Simulation summary

## hydroxylated monoclinic ZrO2(-111), with 4.5 bridging OH per nm², surface O atom (bonded to Zr, and to Si of the adsorbate; accepting an H bond from O; 0.4 Å above the adsorbate-free surface's top heavy atom) beside the adsorbed product of the step O-H* + SiCl4 → O-SiCl3* + HCl, coverage 0.75 per nm²
r2SCAN+rVV10 results
remark: the product may have lower forms
d(O–Zr): 2.15 Å
surface–adsorbate O–Si bond length: 1.57 Å
accepted H-bond length (H···acceptor, O donor): 2.08 Å

## model 2 of the a-SiO2/a-InGaZnO4 interface with a nearby oxygen vacancy, 4.4 Å from interface 2 in a-SiO2, coordinated by 2 Si
HSE06 results
remark: one site in one model; this method missed its lab check
effective electron correlation energy, U_eff, of the defect in charge state +1: -2.22 eV

## SiO2 in P3121, No. 152, α-quartz phase, tensile loading in the [10-10] direction, remaining stresses relaxed to zero
r2SCAN results
lateral strain in the [-12-10] direction at 1% elongation: -0.2 %
lateral strain in the [-12-10] direction at 2.5% elongation: -0.4 %
lateral strain in the [-12-10] direction at 5% elongation: -0.8 %
lateral strain in the [-12-10] direction at 7.5% elongation: -1.1 %
lateral strain in the [-12-10] direction at 8.8% elongation: -1.3 %
lateral strain in the [-12-10] direction at 10% elongation: -1.6 %

## 4H-SiC in P63mc, No. 186, Cu(Si) defect, 4H polytype, charge -2, spin 1/2, on the hexagonal site of Si, about Cs symmetry, nucleus: Si with 4 C at 1.81 to 1.91 Å, 3.08 Å from the atom with the most spin, mean of 2 alike
PBEsol on HSE06 geometries results
remark: the isotropic part lacks core polarization
A_iso(²⁹Si): -7.73 MHz
axial component b of the ²⁹Si hyperfine tensor (A∥ = a + 2b): -0.96 MHz

## interstitial H near the interface of SiO2 on Si(001) under 1.5% biaxial compression, 5.7 Å into the amorphous SiO2 from interface 1, bonded to 1 O at charge +1, bonded to 1 Si at charge -1
HSE06 results
remark: one site in one model; one charge is only metastable; this method missed its lab check; includes rebonding
ΔQ (+1/0): 4.9 amu^½ Å

## clean iridium (111) surface, reaction BuSH → C4H9S* + H* (by C-H scission; BuSH = butanethiol), A = 1.02 nm² per cell
RPBE//r2SCAN+rVV10 results
remark: not checked against measurements
energy change from isolated reactants to adsorbed products, surface annealed: -0.04 eV

## H-terminated Si(001)-(2×1) under +3.0% biaxial strain, reaction H* + H* → H2(g) (recombinative desorption) at neighbouring atoms of two dimers in one row (Si-H and Si-H), A = 2.51 nm² per surface cell
HSE06-D3(BJ)//r2SCAN+rVV10 results
remark: r2SCAN+rVV10 missed its lab check on barriers
activation barrier: 2.34 eV
E_b,rev referenced to the adsorbed products: 0.13 eV
max(E_j − E_i) over all states i and later states j of the reaction path, including the desorbed state: 2.34 eV

## acid hydrolysis of the Ga–As bond in the GaAs cluster model Ga(OH)2(H2O)-AsH2 by aqueous H3O⁺, hydrolysis in 1 M etchant with 2 extra explicit solvent waters
ωB97M-V/SMD//B3LYP-D4 results
remark: this method missed its lab check; in ωB97M-V/SMD it lies below a neighboring minimum, so is no barrier from that side; includes the metal's uptake of water; the metal may hold too few waters
Gibbs energy of the Ga–As cleavage transition state (TS2) at 25 °C measured from the reactants at infinite separation: -0.3 kJ mol⁻¹

## β-Ga2O3, C(O)-Cl(O) associate, charge +1, on the O site with 3 Ga at 1.84 to 1.94 Å, atom: Ga with 4 O at 1.93 to 2.32 Å, 1 C at 1.95 Å and 1 Cl at 2.42 Å, 1.9 Å from the defect
r2SCAN results
ground-state q_Bader(Ga): 1.75 e
Δq_Bader(Ga) relative to the pristine bulk: -0.25 e

## Al on W's site in a stack of monoclinic HfO2(010) between W(110) electrodes with 5.6 more O per nm², interface 1, electrode-side interfacial plane, coordination 1 O + 10 W, 9.4×10^13 cm^-2
LAK results
remark: one site in one model
Bader charge on Al: 1.58 e

## Ni2Si in Pnma, randomly placed Si vacancies, 12.0 per 100 lattice sites, or 36% of the Si sites, atoms at rest, averaged over directions
PBEsol + Kubo-Greenwood results
remark: not checked against measurements; the lattice partly rebuilt itself on relaxing; not fully relaxed
ρ_res: 103 micro-ohm cm
ρ_res/c (c = defect concentration): 8.6 μΩ cm per % of sites

## am-InGaZnO4, O atom (bonded to 2 In, 1 Ga and 1 Zn; 3.75 Å from the defect) at an O vacancy holding one H (charge +1; as H on metal; the missing O was bonded to 1 In, 1 Ga and 1 Zn; nearest metals In at 1.9 Å, Ga at 2.3 Å, Zn at 2.4 Å, In at 2.8 Å and In at 3.4 Å)
r2SCAN results
remark: such values missed their lab check; a learned potential made the glass
¹⁷O NMR quadrupolar coupling parameter C_Q: -1.85 MHz
electric field gradient asymmetry parameter: 0.37

## the aqueous cleavage of the Si-O bond of Si(CH3)2-O in the ring Si(CH3)2O(SiH2O)2 (a cluster model of a low-k organosilicate) by HF, 3 further explicit waters, etchant at 1 mol/L, associative path
ωB97M-V/SMD//B3LYP-D4 results
remark: this method missed its lab check
ΔE_el(separated reactants → reactant complex): -21.1 kJ mol⁻¹
relative electronic energy of TS1 (Si–F formation and 2 H transfers, separated reactants taken as zero): 27.3 kJ mol⁻¹
ΔE_elec of the intermediate (adduct) vs. separated reactants: 31.2 kJ mol⁻¹
electronic energy of transition state 2, where the silicon–oxygen bond breaks and 2 hydrogen transfers occur, relative to infinitely separated reactants: 32.3 kJ mol⁻¹
electronic energy change from the isolated reactants to the product complex: -51.6 kJ mol⁻¹

## the reaction CH2C* → CH2* + C* on Si-terminated C54-TiSi2(111)
harmonic transition-state theory on RPBE//rev-vdW-DF2 results
remark: the surface itself rearranges
log₁₀(k_−1/s⁻¹), reverse step, per site with θ = 1 for each reacting adsorbate, T = 300 °C: 3.7

## thermal ALD of CoSi2 on Si-terminated CoSi2(111) from Co(EtCp)2, then SiH3N(CH3)2, doses: 10 Pa for 2 s then 100 Pa for 10 s, with 5 s purges
a mean-field microkinetic model on optB88-vdW//rev-vdW-DF2 (worse than guessing on published processes) results
remark: this model missed its lab check; growth from the precursor alone may be false; the model has no sink for the precursor's carbon, so any that stays limits growth; no growth of CoSi2, with solid C favoured; that may be false, as this functional puts deposition too far uphill
net number of Co atoms deposited per unit area per cycle at 200 °C: 0.00 atoms/nm²
net number of Si atoms deposited per unit area per cycle at 200 °C: 0.00 atoms/nm²

## a free-standing (-111) film of 6 cation layers cut from monoclinic (P21/c) HfO2, bare, doped with 1 Ce for Hf per 44 Å² cell, dopants in the outermost cation layer
one-shot HSE06 on r2SCAN+rVV10 orbitals and geometries results
remark: not checked against measurements; the k-mesh can miss a band edge
ionisation energy I for the face near the dopant sites: 7.10 eV
far-side ionization potential (IP): 7.60 eV
surface electron affinity on the side of the slab closer to the dopants: 2.26 eV
E_EA at the face opposite the dopant side: 2.76 eV
computed energy band gap (counting any surface states): 4.84 eV

## 2×1-reconstructed Ge(001), otherwise H-terminated, reaction C2H4(g) → C2H4* (addition to dangling bonds; one C atom bonds to each site) at the two atoms of one dimer (bare Ge and bare Ge), A = 2.56 nm² per surface cell
transition-state theory on HSE06-D3(BJ)//r2SCAN+rVV10 results
remark: r2SCAN+rVV10 missed its lab check on barriers
log10 of the number of barrier crossings per second per free site from the gas at 1 Torr, 300 °C: 4.3
log10 of the number of barrier crossings per second per free site from the gas at 1 Torr, 400 °C: 4.0
log10 of the number of barrier crossings per second per free site from the gas at 1 Torr, 500 °C: 3.7
log k (base 10, s⁻¹) referenced to the adsorbed state, T = 300 °C: 9.5
log k (base 10, s⁻¹) referenced to the adsorbed state, T = 400 °C: 9.9
log k (base 10, s⁻¹) referenced to the adsorbed state, T = 500 °C: 10.2

## Si-Ge bond oxidation in an aqueous medium with HO2⁻ as the oxidant (SiGe represented by a SiF3-GeH3 cluster), 3 extra explicit H2O, [etchant] = 1 M, multistep oxidation pathway
r2SCAN-D4/SMD//B3LYP-D4 results
remark: this method missed its lab check; ωB97M-V's barriers for Ge and SiGe are far above those from measured etch rates
ΔG‡(25 °C, largest rise from reactants or any earlier minimum): 18.6 kJ mol⁻¹
log10 of the reaction rate per bond in 1/s from the Eyring equation at 25 °C with 1 M etchant: 9.5

## gaseous EtOH, name: ethanol
B2GP-PLYP-D3(BJ)//ωB97X-D3(BJ) results
vertical ionisation energy (VIE): 10.77 eV
adiabatic ionisation potential (AIP): 10.20 eV

## Ru-on-Ru(10-15) thermal ALD (Ru(PhEt)(chd) → HCOOH), doses: 10 Pa for 2 s then 100 Pa for 10 s, with 5 s purges, PhEt: ethylbenzene, chd: 1,3-cyclohexadiene
a mean-field microkinetic model on RPBE//rev-vdW-DF2 (worse than guessing on published processes) results
remark: this model missed its lab check; every site acts as a step edge in the model; the precursor already loosens a ligand as it lands; the model has no sink for the precursor's carbon, so any that stays limits growth; unlimited, CVD-like growth from an endless supply of gas
net number of Ru atoms deposited per unit area per cycle at 300 °C: 34 atoms/nm²
net number of Ru atoms deposited per unit area per cycle at 400 °C: 1500 atoms/nm²

## β-ZrF4 (100) surface, ligand transfer F* + AlCl(CH3)2 → Cl* + AlF(CH3)2, which hands Cl to a top Zr atom (originally bonded to 6 F), surface area of 1.54 nm² per cell
ωB97M-V//r2SCAN+rVV10 results
remark: not checked against measurements
E_ads before reaction (negative = bound): -1.74 eV
ΔE (separated reactants → separated products): 0.06 eV
energy of the adsorbed product state with respect to the separated reactants: -1.68 eV
E_des of the gaseous product: 1.74 eV

## clean TiN(100), N atom (in H9NSi3; bonded to 3 Si, and to Ti of the surface) of reacted trisilylamine (rearranged), θ = 0.86 nm⁻²
r2SCAN+rVV10 results
remark: other products may be lower
min. N-Si bond distance: 1.73 Å
distance from N to its farthest bonded Si neighbor: 1.96 Å
bond length between adsorbate N and surface Ti: 2.21 Å
height along the surface normal, measured from the adsorbate-free slab's topmost heavy atom: 2.0 Å

## 180° (11-20) domain wall in wurtzite AlN containing a V_Al–O_N defect complex, armchair inversion domain wall, net defect charge -2, positions (0.333, 0.667, 0) and (-0.333, 0.333, 0) in the non-polar parent unit cell, 107 Å² of wall per defect pair
r2SCAN+rVV10 results
remark: not checked against measurements; uncorrected for its images' field, which can attract the wall
E_bind (defect–wall, positive when attractive): 0.402 eV
defect energy offset between the two domains, magnitude: 0.000 eV

## the gas-phase ion-pair formation e⁻ + AlOCl2 → AlOCl⁺ + Cl⁻ + e⁻
ωB97M-V//ωB97X-D3(BJ) results
remark: not checked against measurements
E_th (thermochemical, 0 K): 9.58 eV